## lithium gallium molybdenum fluoride (Li2GaMoF8) [Cmmm, #65]
r2SCAN+U results
electron density of states mass: 0.69 m_e
effective density of conduction states at 300 K: 1.5e+19 per cm³
distance to the next conduction band of its spin: 0.93 eV
distance to the conduction bottom of the other spin: 0.34 eV
hole mass: 5.5 m_e
hole density of states mass: 4.7 m_e

## Sr-Ag-Bi compound SrAg4Bi2 [R-3m, #166]
DFT-r2SCAN results
theoretical band gap with spin-orbit coupling: 0.00 eV

## Co-Rh-Pt compound Co3RhPt4 [Pmma, #51]
DFT-r2SCAN results
volume: 14 Å³ per atom

## francium lutetium silver fluoride (Fr2LuAgF6) [Fm-3m, #225]
DFT-r2SCAN results
electrons per atom (filled shells, Ag 4d): 10
band centre from the valence band top (filled shells, Ag 4d): -0.66 eV
electrons per atom (filled shells, Lu 5d): 1.1
band centre from the valence band top (filled shells, Lu 5d): -4.13 eV
electrons per atom (filled shells, Lu 4f): 14
band centre from the valence band top (filled shells, Lu 4f): -1.80 eV

## C14H13N3O8 [P-1]
r2SCAN+rVV10 shifted to the HSE06 gap results
refractive index at 589 nm (at 39° from b): 1.56
refractive index at 589 nm (at 24° from c): 2.10
refractive index at 589 nm (at 38° from a): 2.69

## Ba4BiTe2Br [I4/mmm]
r2SCAN+rVV10 results
electrons per atom (filled shells, Ba 5p): 6.0
band centre from the valence band top (filled shells, Ba 5p): -13.76 eV
electrons per atom (filled shells, Bi 6s): 1.8
band centre from the valence band top (filled shells, Bi 6s): -9.29 eV
electrons per atom (filled shells, Bi 6p): 5.0
band centre from the valence band top (filled shells, Bi 6p): -0.74 eV

## lutetium copper sulfide (LuCuS2) [P3m1, #156]
r2SCAN with spin–orbit coupling results
valence spin splitting: 0.00 meV
conduction spin splitting: 0.00 meV
conduction spin splitting coefficient α: 0.10 eV Å

## Li2EuGeSe2S2 [C2, #5]
DFT-HSE06 results
theoretical least direct gap: 2.04 eV

## SrPt2SnBi [P21/m]
r2SCAN+rVV10 results
nearest neighbours (Pt–Sn): 2.61 Å
nearest neighbours (Pt–Bi): 2.80 Å
nearest neighbours (Sr–Pt): 3.12 Å

## La-Pd-Cu compound La5Pd5Cu2 [C2/m, #12]
DFT-r2SCAN results
plasma frequency: 2.79 eV
rms Fermi velocity: 3.36 ×10⁵ m/s
resistivity times mean free path: 23.0 ×10⁻¹⁶ Ω m²
lowest plasma frequency: 2.21 eV
highest plasma frequency: 3.13 eV
resistivity times mean free path along best axis: 19.2 ×10⁻¹⁶ Ω m²

## Bi2SbTe3 [P-3m1, #164]
r2SCAN+rVV10 results
shear modulus: 20.0 GPa
Young's modulus: 49.9 GPa
Poisson ratio: 0.25
density: 7.50 g/cm³
hydrostatic bulk modulus: 31.1 GPa
universal anisotropy index: 2.1

## Sc-Ni-Pd compound Sc2Ni3Pd3 [Pmmm, #47]
DFT-r2SCAN results
magnetisation: 0.10 T
spin polarisation at Fermi level: -72 %

## Rb2PaI2Cl4 [I4/mmm]
r2SCAN+rVV10 results
volume: 36 Å³ per atom

## rubidium silver zinc fluoride (RbAg2ZnF5) [Immm, #71]
DFT-r2SCAN results
mean Bader charge (Rb): 0.90 e
mean Bader charge (Ag): 0.77 e
mean Bader charge (Zn): 1.50 e
mean Bader charge (F): -0.79 e

## Eu2TiSbO7 [Ima2, #46]
DFT-r2SCAN results
mean Bader charge (Eu): 1.88 e
mean Bader charge (Ti): 2.37 e
mean Bader charge (Sb): 3.08 e
mean Bader charge (O): -1.31 e

## strontium aluminum antimonide (Sr4AlSb4) [P42/nmc, #137]
r2SCAN+rVV10 results
bulk modulus: 38 GPa